Computed values

| Formula | Symmetry | Case | Functional | Remark | Result |
|---|---|---|---|---|---|
| ZrSi2 | Cmcm | interstitial Pt | r²SCAN | - | Pt Bader charge -2.70 e; μ(Pt) 0 Bohr magnetons; V_rel 19.1 Å3; nearest Pt–Si separation 2.34 Å; nearest Pt–Zr separation 2.95 Å |
| extra Pt atom in OSG (SiCOH) in which one quarter of the bridges are CH2 | - | 0 charge state, average over supercells | r²SCAN | the glass is a bond-switching model | q_Bader(Pt) at the migration saddle -0.15 e; net spin moment at the migration saddle point 0.0 Bohr magnetons; nearest-neighbor distance of Pt at the transition state of migration 1.92 Å; strain energy of the glass at the transition state of migration 1.25 eV |